{"formula": "clean m-HfO2(-111)", "case": "C atom (in C2H6N; bonded to 3 H and N; one of 2 alike) of the adsorbed product of the step Sn(NMe2)4 → Sn(NMe2)3* + NMe2*, surface concentration Γ = 0.76 nm⁻²", "xc": "PBEsol ΔSCF on r²SCAN+rVV10 geometries", "remark": "not checked against measurements; the product may have lower forms", "ΔBE(C 1s) relative to C bound to 3 H and N in TDMASn vapor [eV]": -0.96}
{"formula": "4H-SiC/SiO2 heterostructure formed on the polar faces (model no. 4)", "case": "C atom (bonded to 1 H at 1.07 Å and 3 Si at 1.82 to 1.85 Å; bonded to the added H; 1.5 Å into the 4H-SiC from the interface at the Si face (0001) of 4H-SiC) at a regular C-C bond with added 2 H (charge 0; 0.6 Å into the 4H-SiC from the interface at the Si face (0001) of 4H-SiC) in a stack", "xc": "PBEsol ΔSCF on HSE06 geometries", "remark": "atoms' shifts narrowly missed their lab check; one small model of the interface; the named bond stays whole, and another breaks", "defect-induced shift in the C 1s binding energy of the same atom [eV]": -0.96, "initial-state contribution to the C 1s core-level shift relative to the same atom without the defect [eV]": -1.32, "C 1s chemical shift due to final-state effects, relative to the same atom in the defect-free system [eV]": 0.36}
{"formula": "bare TiN (100) substrate", "case": "C atom (bonded to 3 H and N; one of 2 alike) of intact adsorbed SiH3(NMe2), surface concentration Γ = 0.86 nm⁻²", "xc": "PBEsol ΔSCF on r²SCAN+rVV10 geometries", "remark": "not checked against measurements; the hole is probably overscreened in this small cell", "core-level C 1s binding-energy shift (relative to C bonded to 3 H and N in gaseous SiH3(NMe2), after adding the adsorbate-free surface's work function) [eV]": -2.10}
{"formula": "uncovered (111) face of copper", "case": "C atom (in C2H6N; bonded to 3 H and N; one of 4 alike) of the adsorbed product of the step Ti(NMe2)3* → Ti(NMe2)2* + NMe2* (earlier: Ti(NMe2)4 dissociates at its bond to NMe2), surface concentration Γ = 1.14 nm⁻²", "xc": "PBEsol ΔSCF on r²SCAN+rVV10 geometries", "remark": "not checked against measurements; the product may have lower forms", "core-level C 1s binding-energy shift (relative to C bonded to 3 H and N in gaseous Ti(NMe2)4, a mean over 8 such atoms, after adding the adsorbate-free surface's work function) [eV]": -0.75}
{"formula": "bare monoclinic ZrO2(-111)", "case": "C atom (bonded to 2 F and 2 C; one of 4 alike) of intact adsorbed octafluorocyclobutane, coverage 0.75 per nm²", "xc": "HSE06 ΔSCF on r²SCAN+rVV10 geometries", "remark": "not checked against measurements", "core-level C 1s binding-energy shift (relative to C bonded to 2 F and 2 C in gaseous C4F8) [eV]": -0.37}
{"formula": "bare (0001)-oriented β-Si3N4 surface", "case": "C atom (bonded to 2 C and F) of intact adsorbed hexafluorobutadiene, surface concentration Γ = 0.67 nm⁻²", "xc": "PBEsol ΔSCF on r²SCAN+rVV10 geometries", "remark": "not checked against measurements; the surface is metastable, as it has a lower form; at best metastable, as a reacted form is lower; less sure, as electrons probably drifted into a level that the hole pulls down", "C 1s ΔBE relative to C bonded to 2 C and F in the isolated gas-phase C4F6 molecule [eV]": -0.65}
{"formula": "clean wurtzite ZnO(10-10)", "case": "C atom (in C4H10AlO; bonded to H, O and 2 C) of the adsorbed product of the step AlMe2(OiPr) → AlMe(OiPr)* + Me*, surface concentration Γ = 0.75 nm⁻²", "xc": "r²SCAN ΔSCF on r²SCAN+rVV10 geometries", "remark": "not checked against measurements; the product may have lower forms", "chemical shift of the C 1s binding energy against C with H, O and 2 C neighbours in a free dimethylaluminium isopropoxide (DMAI) molecule [eV]": -0.28, "initial-state part of the C 1s shift (relative to C bonded to H, O and 2 C in gaseous AlMe2(OiPr)) [eV]": 0.81, "final-state relaxation contribution to the C 1s core-level shift, referenced to C bonded to H, O and 2 C in the free AlMe2(OiPr) molecule [eV]": -1.09}
{"formula": "(101) face of alpha-cristobalite SiO2 with 2.4 O-bound trimethylsilyl groups and 2.4 OH groups per square nanometre", "case": "C atom (in a molecule with no bond to the surface; bonded to N and 3 C; one of 2 alike) of intact adsorbed Mo(NtBu)2(NMe2)2, surface concentration Γ = 0.61 nm⁻²", "xc": "HSE06 ΔSCF on r²SCAN+rVV10 geometries", "remark": "not checked against measurements; one of several forms of this termination", "core-level C 1s binding-energy shift (relative to C bonded to N and 3 C in gaseous Mo(NtBu)2(NMe2)2) [eV]": -0.70}
{"formula": "uncovered (0001) face of ruthenium", "case": "C atom (bonded to H and 2 C, and to Ru of the surface; one of 4 alike) of intact adsorbed RuCp2, surface concentration Γ = 0.99 nm⁻²", "xc": "RPBE ΔSCF on r²SCAN+rVV10 geometries", "remark": "not checked against measurements; partly dissociated, with a bond stretched by over 18%", "C 1s core-level shift relative to C bonded to H, 2 C and Ru in gas-phase RuCp2 (adsorbate-free surface's work function added) [eV]": -1.01}
{"formula": "bare rutile TiO2(110)", "case": "C atom (in C2H5Zn; bonded to 2 H, C and Zn) of the adsorbed product of the step ZnEt2 → ZnEt* + Et*, coverage 0.87 per nm²", "xc": "HSE06 ΔSCF on r²SCAN+rVV10 geometries", "remark": "not checked against measurements; the product may have lower forms", "CLS of C 1s relative to C bonded to 2 H, C and Zn in diethylzinc vapour [eV]": -0.03}
{"formula": "Ir(111) surface with a 1/4 ML (2×2) oxygen overlayer in fcc hollow sites", "case": "C atom (bonded to 3 H and N; C-N 1.45 Å; one of 2 alike) of intact adsorbed Ta(NMe2)5, surface concentration Γ = 0.98 nm⁻²", "xc": "PBEsol ΔSCF on r²SCAN+rVV10 geometries", "remark": "not checked against measurements; at best metastable, as a reacted form is lower", "C 1s binding energy plus the adsorbate-free surface's work function, minus the 1s binding energy of C bonded to 3 H and N in gas-phase Ta(NMe2)5 [eV]": -0.12}
{"formula": "Si0.5Ge0.5(100)(2×1) surface with one chlorine atom bonded to each end of every dimer", "case": "C atom (in C5H5; bonded to 2 H and 2 C) of reacted MgCp2 (turned into C10H10ClMg (with Cl from the slab, on Cl and Si)), surface concentration Γ = 0.82 nm⁻²", "xc": "PBEsol ΔSCF on r²SCAN+rVV10 geometries", "remark": "not checked against measurements; one random arrangement of the alloy; other products may be lower", "C 1s core-level shift with respect to C bound to H, 2 C and Mg in gas-phase magnesocene [eV]": 0.16}
{"formula": "pristine p(2×2)-reconstructed Ge(100) with buckled dimers", "case": "C atom (bonded to H and 2 C, and to Ge of the surface) of intact adsorbed MgCp2, surface concentration Γ = 0.78 nm⁻²", "xc": "PBEsol ΔSCF on r²SCAN+rVV10 geometries", "remark": "not checked against measurements; partly dissociated, with a bond stretched by over 18%", "C 1s core-level shift with respect to C bound to H, 2 C and Mg in gas-phase magnesocene [eV]": -0.78}
{"formula": "clean h-La2O3(0001) surface", "case": "C atom (in CHO2; bonded to H and 2 O) of reacted HCOOH (split into CHO2 (on La) and H (on O)), surface concentration Γ = 0.83 nm⁻²", "xc": "HSE06 ΔSCF on r²SCAN+rVV10 geometries", "remark": "not checked against measurements; other products may be lower; a little less sure, as it converged slowly", "C 1s core-level shift relative to C bonded to H and 2 O in gas-phase HCOOH [eV]": -2.60}
{"formula": "bare MgO (100) substrate", "case": "C atom (in C4F5; bonded to 2 C and F; C-C 1.33 to 1.40 Å, C-F 1.44 Å) of reacted hexafluorobutadiene (split into C4F5 (on Mg and O) and F (on Mg)), surface concentration Γ = 0.71 nm⁻²", "xc": "HSE06 ΔSCF on r²SCAN+rVV10 geometries", "remark": "not checked against measurements; other products may be lower", "C 1s ΔBE relative to C bonded to 2 C and F in the isolated gas-phase C4F6 molecule [eV]": -2.30}
{"formula": "bare β-Ga2O3(010)", "case": "C atom (in C4H10Ga; bonded to 2 H, C and Ga; C-C 1.53 Å, C-Ga 1.98 Å) of reacted GaEt3 (split into C4H10Ga (on O) and C2H5 (on Ga)), coverage 0.73 per nm²", "xc": "HSE06 ΔSCF on r²SCAN+rVV10 geometries", "remark": "not checked against measurements; the surface is metastable, as it has a lower form; other products may be lower", "core-level C 1s binding-energy shift relative to C bonded to 2 H, C and Ga in gaseous GaEt3 [eV]": 0.72}